DFT results

orthorhombic AlY3O6 (Cmc21), (110) surface plane / r²SCAN / surface energy: 1.14 J/m2
tetragonal SnSr2O4 (P42/ncm) / r2SCAN, averaged at 300 K, over all directions / mean hole mass: 4.98 mₑ
trigonal GaGeO3 (P-31m) / HSE / magnetic moment: 0.00 μB/atom
cubic Mo2CaO4 (Fd-3m) / r2SCAN+U / free path beyond which half of the heat is carried at 300 K by the Boltzmann equation in r2SCAN+U: 61.2 nm / share of the heat-carrying phonons' scattering that is by four-phonon collisions at 300 K by the Boltzmann equation in r2SCAN+U: 13.0 %
tetragonal Cu2CaSi2 (I4/mmm), (102) surface plane / r²SCAN / work function: 3.54 eV
chalcopyrite GaCuTe2 / HSE06+D3 / calculated least direct gap: 1.57 eV / calculated band gap with spin-orbit coupling: 1.33 eV / density: 6.15 g/cm³ / energy above competing phases: -46 meV/atom [observed: band gap 1.23 eV (chalcopyrite), density 5.99 g/cm³ (chalcopyrite)]
tetragonal AgTmS2 (I41md) / r2SCANh / formation energy: -1.59 eV/atom
TlIn5S6 (P21/m) / r²SCAN / shear modulus: 19 GPa / Young's modulus: 49 GPa
cubic Ir6Mg2B (Fm-3m), wavelength: 633, thickness: 10 / PBEsol, from the optical spectrum / plasma energy of the free electrons: 4.43 eV
InSb3Se6 (P21/m) / derived from AMSET without the carriers' screening of phonons (r2SCAN's bands fitted to HSE06's, with spin-orbit coupling), and from the phonons' Boltzmann equation (r2SCAN+rVV10) / peak figure of merit with electrons at 600 K for the lattice scaled from 300 K: 0.415
tetragonal In4ZrMg2 (I4/mmm) / r²SCAN / density: 6.21 g/cm³ / energy above competing phases: 89 meV/atom / cohesive energy: 2.85 eV/atom / states at Fermi level: 0.52 per eV per atom
rhombohedral Y2AsS (R-3m) / r²SCAN / volume: 22.9 Å³/atom
orthorhombic Co2CaO4 (Pmmn) / HSE / highest vibration at Γ, without the longitudinal shift, in HSE06: 715 cm⁻¹ / strength of the strongest infrared line in HSE06: 1231 km/mol per formula unit / strength per volume of all the infrared lines in HSE06: 51.59 km/mol per Å³ / share of the strongest infrared line in the strength of all, in HSE06: 32 % / frequency of the strongest infrared line in HSE06: 578 cm⁻¹
tetragonal Hg2TeSe (P-4m2) / r2SCAN+rVV10 / volume: 31.8 Å³/atom
ZnAl2GeN4 (I-42m), (102) surface / r2SCAN+rVV10 / surface energy: 2.52 J/m2
monoclinic SnGa4O8 (C2/m), element: O, site: O3 / BSE on r2SCAN / depth of the O K edge's first peak under the conduction band by the Bethe-Salpeter equation: -2.1 eV / linear dichroism of the O K edge: 1.07 Mb